DFT results

At the r²SCAN+rVV10 with HSE06 band edges level, chlorine at the sulfur position (Cl_S) in perovskite ZrBaS3 (site 4c at 0.5 0.25 0.56, in the growth that favours it most) shows an E_form (EF at midgap) of -0.49 eV.
At the r²SCAN with HSE06 band edges level, chlorine at the oxygen position (Cl_O) in tetragonal TiPbO3 (site 1b at 0.5 0.5 0.84, in the growth that favours it most) (remark: further charges may be stable) shows an E_form (EF at midgap) of 1.26 eV.
According to r²SCAN with HSE06 band edges, Be on B's site in Y(BH4)3 (Fm-3c) (in equilibrium with the phases into which the crystal would decompose) has an E_form (EF at midgap) of 1.21 eV.
According to r²SCAN+rVV10 with HSE06 band edges, a bismuth-on-arsenic antisite (Bi_As) in Bi2Ca6AsP (No. 14) (in the growth that favours it most) has an E_form (EF at midgap) of 0.77 eV.